DFT results

Formula; Symmetry; System; Theory; Remark; Result
Mg₃S₅Se₃Zn₅; Pm; point defect Li(Zn) (site 4 of 5), substituted fraction x = 1/10; BLYP; doubtful; "net spin magnetization integrated over the cell 0.126 μ_B; largest atomic spin magnetic moment 0.033 μ_B"
IrAsTe; P21/c; neutral As-on-Te antisite, 24-atom cell; WC; -; calculated HOMO-LUMO gap 0.000 eV
SnV; -; thin (101̄1)-oriented layer, thickness of about 8 Å, with substitution of the outermost Sn by In; GGA-PBEsol; -; work function φ 3.96 eV
CoCuLuP₂; I4̄m2; -; GGA-PBEsol; -; "elastic constant C33 262.2 GPa; elastic constant C44 95.69 GPa; Poisson's ratio (Hill) 0.286; longitudinal sound velocity v_l (polycrystalline) 5.508 km s⁻¹; transverse sound velocity v_t of the polycrystalline aggregate 3.017 km s⁻¹; Debye temperature Θ_D from the average sound velocity 420.6 K"
AlLuPd; P31m; point defect Au(Pd) (6-fold site), substituted fraction x = 1/9; BLYP; -; DOS near E_F (about ±0.4 eV) 0.605 states/eV per atom
CdBr₂ (cadmium(II) bromide); P6₃mc; freestanding sheet, number of layers: 2; HSE12s; -; conduction band minimum below the vacuum level 3.76 eV
F₆NiRh; R3̄; -; GGA-PBEsol; doubtful: the moment doesn't fit the electron count, so bands are partly filled on this k-mesh; "DOS near E_F (about ±0.4 eV) 0.728 states/eV per atom; degree of spin polarisation around E_F -39.65 %; largest atomic spin magnetic moment 1.744 μ_B"
InGa3Al2N6; C2; (100) surface, 14.4 Å film; HSE; -; surface energy 2.06 J/m²
Ti2SnN; R3m; (11-20) surface, 9.2 Å film; MS-B86bl; -; calculated electronic band gap 0.00 eV
CN₇Ti₇V; R3m; point defect As(N) (site 5 of 7), doped with 14.3% arsenic; r2SCAN+SOC; -; DOS near E_F (about ±0.4 eV) 0.487 states/eV per atom
Ag2RhBr6; P-31m; -; GGA-PBEsol; doubtful: it includes the strain energy of another functional's geometry; ΔH_f -0.48 eV per atom
HfSeTe; Cm; -; rVV10; -; volume 28.8 A^3/atom
L12 Fe₃Pt; -; point defect As(Fe), substituted fraction x = 1/24; GGA-PBEsol; -; "lattice parameter a 3.678 Å; average bond length at the dopant site (12 nearest neighbors) 2.632 Å; change in average atomic volume 0.337 %"
SrCuMnTe3; P21/m; (010) surface, 8.3 Å film; HISS; doubtful: it includes the strain energy of another functional's geometry; surface energy 0.35 J/m²
CdK₂S₄Sn(1 0 0) surface; C2; 10.6 Å thick film; r²SCAN; -; surface energy 0.29 J/m²
Fe₆NiPt₅; Immm; -; r²SCAN; -; "lattice parameter a 3.812 Å; cell parameter along the b axis 7.418 Å; c-axis length 11.47 Å; mass density 14.02 g/cm³; mean nearest-neighbour distance 2.621 Å; shortest interatomic distance 2.590 Å"
GaTi₃(1 1 1) surface; Pm3̄m; 6.9 Å thick film; DFT-LDA; doubtful: it includes the strain energy of another functional's geometry; surface energy 2.23 J/m²
C₂NiPu(0 1 0) surface; Amm2; 4.5 Å thick film; HSE; -; net magnetization 1.43 Bohr magnetons per atom
Ca₂Ga₄SnZn₃; P4̄m2; point defect Cᵢ[0], 30-atom host supercell, chemical potentials taken from the elemental phases; GGA-PBEsol; -; energy of formation 2.62 eV
AlCu₃Ti₂; P6₃/mmc; point defect Al(Ti)[0], simulation box of 36 atoms; HSE; -; "DOS near E_F (about ±0.4 eV) 0.416 states/eV per atom; degree of spin polarisation around E_F -0.24 %; net spin magnetization integrated over the cell 17.03 μ_B; largest atomic spin magnetic moment 1.312 μ_B"
ordered NaBr₀.₂₅I₀.₇₅; Pm3̄m; point defect Te(I), substituted fraction x = 1/12; HSE; -; "calculated largest gap near E_F 2.773 eV; calculated HOMO-LUMO gap 1.251 eV; net spin magnetization integrated over the cell 1 μ_B; largest atomic spin magnetic moment 0.546 μ_B"
Cd₄MgO₈Zn₃; P3m1; point defect V(Zn)[0] (site 1 of 3), 48-atom host supercell, chemical potentials taken from the elemental phases; r²SCAN; -; energy of formation 5.88 eV
CuLuSi; P6₃/mmc; -; r2SCAN+SOC; doubtful: it includes the strain energy of another functional's geometry; ΔH_f -0.69 eV per atom
Ag₁₅InSn₄; P4/mmm; point defect Oᵢ[0], 40-atom host supercell, chemical potentials taken from the elemental phases; BEEF-vdW; doubtful: it includes the strain energy of another functional's geometry; energy of formation -0.01 eV